DFT results

half-Heusler DyNiSb; DFT (r2SCAN) (remark: signs depend on the cell's orientation); ions' part of the Pockels coefficient (r41) -0.72 pm/V
CaZrGe2O7 (C2); DFT (r2SCAN) (remark: signs depend on the cell's orientation); ions' part of the Pockels coefficient (r43) -4.27 pm/V; ions' part of the Pockels coefficient (r41) 3.38 pm/V; ions' part of the Pockels coefficient (r32) -1.46 pm/V; ions' part of the Pockels coefficient (r61) 0.93 pm/V; ions' part of the Pockels coefficient (r52) 0.75 pm/V; ions' part of the Pockels coefficient (r63) 0.30 pm/V
La$_5$InS$_8$ (No. 82); DFT (r2SCAN) (remark: signs depend on the cell's orientation); ions' part of the Pockels coefficient (r63) -0.14 pm/V; ions' part of the Pockels coefficient (r51) -0.37 pm/V; ions' part of the Pockels coefficient (r41) 0.40 pm/V; ions' part of the Pockels coefficient (r13) 0.32 pm/V
Ag$_2$MgSiSe$_3$S (No. 8); DFT (r2SCAN) (remark: signs depend on the cell's orientation); ions' part of the Pockels coefficient (r51) 1.26 pm/V; ions' part of the Pockels coefficient (r42) -0.93 pm/V; ions' part of the Pockels coefficient (r13) 0.47 pm/V; ions' part of the Pockels coefficient (r23) -0.19 pm/V; ions' part of the Pockels coefficient (r11) 0.00 pm/V; ions' part of the Pockels coefficient (r62) 0.16 pm/V
ZnSe; DFT (r2SCAN) (remark: signs depend on the cell's orientation); ions' part of the Pockels coefficient (r41) -0.22 pm/V
Mg$_2$ZnTe$_3$ (No. 9); r2SCAN and r2SCAN+rVV10 (remark: signs depend on the cell's orientation); ions' part of the Pockels coefficient (r33) -0.10 pm/V; ions' part of the Pockels coefficient (r62) -0.06 pm/V; ions' part of the Pockels coefficient (r11) 0.06 pm/V; ions' part of the Pockels coefficient (r21) -0.10 pm/V; ions' part of the Pockels coefficient (r42) 0.04 pm/V; ions' part of the Pockels coefficient (r23) 0.06 pm/V
SrSiP$_2$ (No. 122); DFT (r2SCAN) (remark: signs depend on the cell's orientation); ions' part of the Pockels coefficient (r63) -1.69 pm/V; ions' part of the Pockels coefficient (r41) -0.35 pm/V
Rb$_2$Bi$_2$(SeO$_3$)$_3$F$_2$ (No. 8); DFT (r2SCAN) (remark: signs depend on the cell's orientation); ions' part of the Pockels coefficient (r62) -19.1 pm/V; ions' part of the Pockels coefficient (r42) 11.7 pm/V; ions' part of the Pockels coefficient (r23) 4.66 pm/V; ions' part of the Pockels coefficient (r21) -4.20 pm/V; ions' part of the Pockels coefficient (r53) -2.66 pm/V; ions' part of the Pockels coefficient (r31) -2.58 pm/V
ZnMoTeO6 (P21212); r2SCAN and r2SCAN+rVV10 (remark: signs depend on the cell's orientation); ions' part of the Pockels coefficient (r52) -3.11 pm/V; ions' part of the Pockels coefficient (r41) -2.03 pm/V; ions' part of the Pockels coefficient (r63) -1.10 pm/V
half-Heusler ScPtSb; DFT (r2SCAN) (remark: signs depend on the cell's orientation); ions' part of the Pockels coefficient (r41) -1.04 pm/V
TiFeRuSi (No. 216); DFT (r2SCAN) (remark: signs depend on the cell's orientation); ions' part of the Pockels coefficient (r41) -0.17 pm/V
Cu$_2$GaBS$_4$ (No. 82); DFT (r2SCAN) (remark: signs depend on the cell's orientation); ions' part of the Pockels coefficient (r51) -0.11 pm/V; ions' part of the Pockels coefficient (r13) -0.23 pm/V; ions' part of the Pockels coefficient (r41) 0.75 pm/V; ions' part of the Pockels coefficient (r63) 0.10 pm/V
SrGeO$_3$ (No. 19); DFT (r2SCAN) (remark: signs depend on the cell's orientation); ions' part of the Pockels coefficient (r63) 0.47 pm/V; ions' part of the Pockels coefficient (r52) 0.37 pm/V; ions' part of the Pockels coefficient (r41) 0.30 pm/V
LiReO2F4 (P-421m); r2SCAN and r2SCAN+rVV10 (remark: signs depend on the cell's orientation); ions' part of the Pockels coefficient (r41) 0.56 pm/V; ions' part of the Pockels coefficient (r63) 0.14 pm/V
Ba4SbPO (I4mm); r2SCAN and r2SCAN+rVV10 (remark: signs depend on the cell's orientation); ions' part of the Pockels coefficient (r33) -2.95 pm/V; ions' part of the Pockels coefficient (r51) 3.69 pm/V; ions' part of the Pockels coefficient (r13) 2.32 pm/V
In$_2$AlAs$_3$ (No. 119); r2SCAN and r2SCAN+rVV10 (remark: signs depend on the cell's orientation); ions' part of the Pockels coefficient (r51) 0.75 pm/V; ions' part of the Pockels coefficient (r13) 1.10 pm/V
Cu$_3$NbSe$_2$S$_2$ (No. 35); DFT (r2SCAN) (remark: signs depend on the cell's orientation); ions' part of the Pockels coefficient (r51) 0.05 pm/V; ions' part of the Pockels coefficient (r13) 0.17 pm/V; ions' part of the Pockels coefficient (r23) -0.07 pm/V; ions' part of the Pockels coefficient (r42) -0.12 pm/V; ions' part of the Pockels coefficient (r33) -0.03 pm/V
AuBrF$_6$ (No. 4); r2SCAN and r2SCAN+rVV10 (remark: signs depend on the cell's orientation); ions' part of the Pockels coefficient (r12) 0.77 pm/V; ions' part of the Pockels coefficient (r32) 0.19 pm/V; ions' part of the Pockels coefficient (r43) 0.05 pm/V; ions' part of the Pockels coefficient (r63) 0.00 pm/V; ions' part of the Pockels coefficient (r61) -1.68 pm/V; ions' part of the Pockels coefficient (r22) -1.51 pm/V
HfZrO$_4$ (No. 4); DFT (r2SCAN) (remark: signs depend on the cell's orientation); ions' part of the Pockels coefficient (r32) -6.90 pm/V; ions' part of the Pockels coefficient (r22) 5.88 pm/V; ions' part of the Pockels coefficient (r12) -2.10 pm/V; ions' part of the Pockels coefficient (r43) -1.15 pm/V; ions' part of the Pockels coefficient (r61) -0.78 pm/V; ions' part of the Pockels coefficient (r63) -0.26 pm/V
ZrTiO$_4$ (No. 18); DFT (r2SCAN) (remark: signs depend on the cell's orientation); ions' part of the Pockels coefficient (r52) -11.4 pm/V; ions' part of the Pockels coefficient (r41) -10.5 pm/V; ions' part of the Pockels coefficient (r63) -0.56 pm/V
Mg$_2$InNbN$_4$ (No. 31); DFT (r2SCAN) (remark: signs depend on the cell's orientation); ions' part of the Pockels coefficient (r51) -0.34 pm/V; ions' part of the Pockels coefficient (r13) -0.10 pm/V; ions' part of the Pockels coefficient (r23) 0.11 pm/V; ions' part of the Pockels coefficient (r42) 0.01 pm/V; ions' part of the Pockels coefficient (r33) -0.55 pm/V
SiSeS (No. 46); r2SCAN and r2SCAN+rVV10 (remark: signs depend on the cell's orientation); ions' part of the Pockels coefficient (r42) -0.15 pm/V; ions' part of the Pockels coefficient (r23) 0.02 pm/V; ions' part of the Pockels coefficient (r33) -0.01 pm/V; ions' part of the Pockels coefficient (r13) 0.00 pm/V; ions' part of the Pockels coefficient (r51) -0.09 pm/V
Cu$_3$NbTe$_2$S$_2$ (No. 35); DFT (r2SCAN) (remark: signs depend on the cell's orientation); ions' part of the Pockels coefficient (r51) 0.06 pm/V; ions' part of the Pockels coefficient (r33) -0.28 pm/V; ions' part of the Pockels coefficient (r13) 0.53 pm/V; ions' part of the Pockels coefficient (r23) -0.10 pm/V; ions' part of the Pockels coefficient (r42) -0.23 pm/V
Hg$_2$BeTe$_3$ (No. 36); r2SCAN and r2SCAN+rVV10 (remark: signs depend on the cell's orientation); ions' part of the Pockels coefficient (r33) -4.00 pm/V; ions' part of the Pockels coefficient (r13) 3.14 pm/V; ions' part of the Pockels coefficient (r23) 2.41 pm/V; ions' part of the Pockels coefficient (r51) 1.79 pm/V; ions' part of the Pockels coefficient (r42) 1.35 pm/V